Simulation summary

## MgRuAgIn in P-42m
MACE-MPA-0 (machine-learned potential) results
remark: without LO-TO splitting
highest optical phonon frequency at Γ: 240 1/cm

## PdTe in Fm-3m, +1% biaxial strain in the (001) plane
optB88-vdW results
softest optical mode frequency at q = 0 (negative if unstable): 121.3 1/cm

## TiCo2Si6 in P-3m1
DFT-LDA results
remark: doubtful: it includes the strain energy of another functional's geometry
ΔE_f: -0.52 eV/atom

## Au2CoSn in F-43m
RPA@PBEsol results
remark: doubtful: it includes the strain energy of another functional's geometry
ΔE_f: 0.13 eV/atom

## MgMn7S4Se4 in P3m1
HSE06 hybrid DFT results
remark: not the ground state
calculated band gap: 1.87 eV

## Li3PO4 in I-42m
DFT (PBEsol) results
ΔE_f: -2.47 eV/atom
expt.: Li3PO4 (phase not stated): formation enthalpy = -2095.8 kJ/mol (298.15 K)

## CuCd2GaS4 in Pmn21, lattice fixed to that of CuCd2GaSe4
HSE06 hybrid DFT results
calculated direct band gap: 1.537 eV
median photon energy hν for optical transitions: 6.263 eV

## TaSn3S2Se6 in P3m1
rev-vdW-DF2 results
D(E) averaged from about 0.4 eV below to about 0.4 eV above E_F: 0.242 states/eV per atom